[ωB97X-D3(BJ)] gaseous MgHEt⁺, doublet, cation of: ethylhydridomagnesium: r(Mg-H) (center to ligand) = 1.657 Å, r(Mg-C) (center to ligand) = 2.299 Å, angle subtended at Mg by C and H = 175 °
[PBE0-D3(BJ)/SMD//B3LYP-D4 with no outer waters] aqueous conversion of [BiCl4(H2O)2]⁻ (octahedral, singlet) to [BiCl4]⁻ (seesaw, singlet), liquid water as the balancing species (remark: not checked against measurements): standard Gibbs free energy change at 25 °C = -9.3 kJ mol⁻¹
[scalar-relativistic r²SCAN] single gas-phase pair of neutral Ag and In atoms, lowest state found, a positive value means In is the positive end of the dipole: dipole moment with the atoms 0.8 Å apart = 0.71 D, dipole moment with the atoms 0.9 Å apart = -0.39 D, dipole moment with the atoms 1 Å apart = -0.24 D, dipole moment with the atoms 1.1 Å apart = 0.67 D, dipole moment with the atoms 1.2 Å apart = -0.23 D, dipole moment with the atoms 1.3 Å apart = -0.66 D
[HSE06 (relaxed in HSE06) + transition-state theory with r²SCAN prefactors] V_O filled by two H in amorphous Ga-Zn-O, Ga:Zn = 1:5, average over sites (remark: a learned potential made the glass; not checked against measurements): log10(k/s⁻¹) of the lowest-barrier metal-to-metal H hop at 100 °C, q = 0 = 4.2, log10(k/s⁻¹) of the lowest-barrier metal-to-metal H hop at 250 °C, q = 0 = 6.8, log10(k/s⁻¹) of the lowest-barrier metal-to-metal H hop at 400 °C, q = 0 = 8.2
[r²SCAN ΔSCF on r²SCAN+rVV10 geometries] adsorbate-free Ir (111) facet, C atom (in CO; bonded to O, and to 3 Ir of the surface) of the adsorbed product of the step CoCp(CO)2 → Co(C5H5)(CO)* + CO*, areal coverage of 0.98 per square nanometer (remark: not checked against measurements; the product may have lower forms): C 1s core-level shift relative to C bonded to O and Co in gas-phase CoCp(CO)2, after adding the work function of the adsorbate-free surface = -1.79 eV, initial-state part of the C 1s shift (relative to C bonded to O and Co in gaseous CoCp(CO)2, after adding the adsorbate-free surface's work function) = 1.23 eV, final-state (screening) part of the C 1s shift (relative to C bonded to O and Co in gaseous CoCp(CO)2, after adding the adsorbate-free surface's work function) = -3.02 eV
[r²SCAN+rVV10] H/Ni(100) with 1.0 H atoms nm⁻² adsorbed on the originally clean surface, simulation cell with a 0.96 nm² cross-section parallel to the surface (remark: from a provisional projection): mean H-Ni ICOHP for added H bonded to 4 Ni = -1.08 eV, ICOBI bond index of the H–Ni bonds, averaged over added H with Ni coordination number 4 = 0.15
[one-shot HSE06 on r²SCAN+rVV10 orbitals and geometries] theta-Al2O3 (100) slab model (space group C2/m, 6 cation layers, no substrate), indexed on a 11.8 × 2.9 × 5.6 Å cell, 2×1 cell, with 2 × (O replaced by 2 F) on each face per 33 Å² cell (remark: not checked against measurements; the k-mesh can miss a band edge): average ionization potential of the two surfaces = 9.80 eV, electron affinity averaged over both surfaces = 3.27 eV, calculated energy band gap (counting any surface states) = 6.53 eV
[PBE0-D3(BJ)] gaseous YCl2I: electric dipole moment = 0.09 D, HOMO level = -7.92 eV, calculated HOMO–LUMO gap = 5.05 eV, E_ZPE = 6.7 kJ mol⁻¹, standard molar entropy at 298 K = 366 J/(mol K), harmonic wavenumber of the strongest infrared band = 385 cm^-1
[r²SCAN on r²SCAN+rVV10 geometries] amorphous Si3N4 bearing 4.3 NH2 groups and 4.3 NH groups per square nanometer, F atom (in HF, which has no bond to the surface; bonded to H; accepting an H bond from N, donating an H bond to F) of reacted NF3 (split into N2 (with N from the slab, with no bond to the surface), 2 × F (on Si) and HF (with H from the slab, with no bond to the surface)), areal coverage of 0.86 per square nanometer (remark: one small patch, and a learned potential made the glass; the surface is metastable, as it has a lower form; other products may be lower): ground-state partial charge on F from Bader analysis = -0.82 e, F Bader charge (core-hole state, incl. hole charge) = -0.02 e, number of electrons gained by the adsorbate on core-hole formation from Bader analysis, which overestimates the charge transfer = 0.14
[r²SCAN + Boltzmann transport with a constant relaxation time] cubic InPt2Sc [Fm-3m], cell and coordinates from the r²SCAN meta-GGA (remark: this method missed its lab check on Hall coefficients for a constant mean free path; the lattice has imaginary phonons at 295 K in one or more functionals): normal Hall coefficient at 295 K (low field, negative for n-type conduction) = 0.374 ×10⁻¹⁰ m³/C
[DFT-HSE06] GaN capped with SiO2 on its polar surfaces, Ga atom (bonded to 3 N at 1.87 to 1.89 Å; 2.3 Å from the defect's centre; 1.0 Å into the GaN from the interface at the Ga face (0001) of GaN) at an O vacancy (charge +2; 1.2 Å into the amorphous SiO2 from the interface at the Ga face (0001) of GaN) in a stack (remark: one small model of the interface; atoms move off their sites): gallium partial atomic charge (IAO scheme, ground state) = 0.98 e
[DFT-PBEsol] cubic AlRu [Pm-3m], (3 -1 1) face, unreconstructed, vicinal to Al-ended (100), third lowest-energy edge termination in PBEsol at midway chemical potentials, whose least coordinated atom is Al with 7 neighbours, with 1 fewer Al atom per period than the crystal and its terraces would have (remark: not checked against measurements): electron work function = 4.31 eV
[r²SCAN+rVV10] gadolinium and tantalum co-doped ZrO2, monoclinic P21/c polymorph, 12.5% and 12.5% of cation sites respectively, cell and ions relaxed to zero stress, single Zr24Gd4Ta4O64 SQS cell (remark: not checked against measurements): relative energy with respect to the ferroelectric Pca2_1 phase = -12.2 meV per formula unit
[optB88-vdW//rev-vdW-DF2] CH2F2(a) → CHF2(a) + H(a) on the Rh(111) facet (remark: not checked against measurements): reaction energy with each species adsorbed separately = -0.17 eV
[DFT-r2SCAN] interstitial O in amorphous In-Ga oxide (In:Ga = 1:2), charge 0, as a peroxide ion, with O bonded to Ga at 1.95 Å, In at 2.25 Å, and O bonded to Ga at 1.97 Å, In at 2.30 Å (remark: a learned potential made the glass): O–O bond length = 1.455 Å, ω_max of the defect (harmonic, host fixed) = 945 cm^-1, Bader charge averaged over those O atoms = -0.71 e
[LDA on r²SCAN geometries] cubic Ge [Fd-3m], (111) CTB (remark: not checked against measurements): fault energy per unit area = 31.7 mJ/m²